Calculated properties

With detailed balance with unit sticking on optB88-vdW//rev-vdW-DF2, we obtain for Al(acac)I2 on the Al-terminated Ni2Al3(10-11) surface (acac: acetylacetonate) (remark: the same calculation in rev-vdW-DF2 missed its lab check on binding energies; some starts fell apart, so it may be short-lived) a lg(k_des/s⁻¹) at T = 200 °C of -12.0, a lg(k_des/s⁻¹) at T = 300 °C of -6.4 and a lg(k_des/s⁻¹) at T = 400 °C of -2.5. With detailed balance with unit sticking on r2SCAN+rVV10//rev-vdW-DF2, we obtain for Al(CH3O)I2 adsorbed on Al-terminated D023-ZrAl3(110) (remark: the same calculation in rev-vdW-DF2 missed its lab check on binding energies) a lg(k_des/s⁻¹) at T = 200 °C of -14.9, a lg(k_des/s⁻¹) at T = 300 °C of -9.1 and a lg(k_des/s⁻¹) at T = 400 °C of -5.1. With detailed balance with unit sticking on optB88-vdW//rev-vdW-DF2, we obtain for Al(CH3CH(CH2)CH3)2I adsorbed on Al/Cu-terminated η2-CuAl(001) (axes b < c < a) (remark: the same calculation in rev-vdW-DF2 missed its lab check on binding energies) a lg(k_des/s⁻¹) at T = 200 °C of -2.7, a lg(k_des/s⁻¹) at T = 300 °C of 1.0 and a lg(k_des/s⁻¹) at T = 400 °C of 3.6. With detailed balance with unit sticking on optB88-vdW//rev-vdW-DF2, we obtain for CO2 adsorbed on Si/Ti-terminated Ti5Si3(0001) (remark: the same calculation in rev-vdW-DF2 missed its lab check on binding energies; the program warned about an electronic state) a lg(k_des/s⁻¹) at T = 200 °C of -7.3, a lg(k_des/s⁻¹) at T = 300 °C of -3.2 and a lg(k_des/s⁻¹) at T = 400 °C of -0.3. With detailed balance with unit sticking on rev-vdW-DF2, we obtain for PF3* on Al-terminated NiAl(100) (remark: this method missed its lab check on binding energies) a lg(k_des/s⁻¹) at T = 200 °C of -8.1, a lg(k_des/s⁻¹) at T = 300 °C of -3.9 and a lg(k_des/s⁻¹) at T = 400 °C of -1.0. Calculations on CH3CCH adsorbed on the Al/Cu-terminated (101) surface of θ-CuAl2 with detailed balance with unit sticking on RPBE//rev-vdW-DF2 (remark: the same calculation in rev-vdW-DF2 missed its lab check on binding energies) yield a lg(k_des/s⁻¹) at T = 200 °C of 5.0, a lg(k_des/s⁻¹) at T = 300 °C of 7.2 and a lg(k_des/s⁻¹) at T = 400 °C of 8.6. With detailed balance with unit sticking on r2SCAN+rVV10//rev-vdW-DF2, we obtain for MoO2I/MoSi2(110) (tetragonal phase, Mo/Si-terminated) (remark: the same calculation in rev-vdW-DF2 missed its lab check on binding energies) a lg(k_des/s⁻¹) at T = 200 °C of -33.6, a lg(k_des/s⁻¹) at T = 300 °C of -24.5 and a lg(k_des/s⁻¹) at T = 400 °C of -18.2. With detailed balance with unit sticking on rev-vdW-DF2, we obtain for the cyclic adsorbate CH(SiCl3)CHCHCHCH on the Si termination of HfSi(210) (lattice constants a > c > b) (remark: this method missed its lab check on binding energies) a lg(k_des/s⁻¹) at T = 200 °C of 5.7, a lg(k_des/s⁻¹) at T = 300 °C of 7.7 and a lg(k_des/s⁻¹) at T = 400 °C of 9.1. Calculations on surface-bound cyclohexa-1,3-diene on the (100) facet of Ir (chd: 1,3-cyclohexadiene) with detailed balance with unit sticking on rev-vdW-DF2 (remark: this method missed its lab check on binding energies) yield a lg(k_des/s⁻¹) at T = 200 °C of -13.0, a lg(k_des/s⁻¹) at T = 300 °C of -7.6 and a lg(k_des/s⁻¹) at T = 400 °C of -3.8. Calculations on cod adsorbed on Rh(100) (cod: 1,5-cyclooctadiene) with detailed balance with unit sticking on r2SCAN+rVV10//rev-vdW-DF2 (remark: the same calculation in rev-vdW-DF2 missed its lab check on binding energies) yield a lg(k_des/s⁻¹) at T = 200 °C of -12.2, a lg(k_des/s⁻¹) at T = 300 °C of -6.9 and a lg(k_des/s⁻¹) at T = 400 °C of -3.2. Calculations on ZrCpCl3 adsorbed on Si-terminated ZrSi2(021) (axes c < a < b) with detailed balance with unit sticking on optB88-vdW//rev-vdW-DF2 (remark: the same calculation in rev-vdW-DF2 missed its lab check on binding energies) yield a lg(k_des/s⁻¹) at T = 200 °C of 2.1, a lg(k_des/s⁻¹) at T = 300 °C of 4.8 and a lg(k_des/s⁻¹) at T = 400 °C of 6.7. Calculations on AlH2F adsorbed on RuAl(110) exposing both Al and Ru atoms with detailed balance with unit sticking on r2SCAN+rVV10//rev-vdW-DF2 (remark: the same calculation in rev-vdW-DF2 missed its lab check on binding energies; the slab's lower magnetic state isn't used) yield a lg(k_des/s⁻¹) at T = 200 °C of -29.0, a lg(k_des/s⁻¹) at T = 300 °C of -21.1 and a lg(k_des/s⁻¹) at T = 400 °C of -15.6. Calculations on SiF3N(CH3)2* on Si-terminated Mo5Si3(110) with detailed balance with unit sticking on rev-vdW-DF2 (remark: this method missed its lab check on binding energies) yield a lg(k_des/s⁻¹) at T = 200 °C of 12.1, a lg(k_des/s⁻¹) at T = 300 °C of 12.8 and a lg(k_des/s⁻¹) at T = 400 °C of 13.3.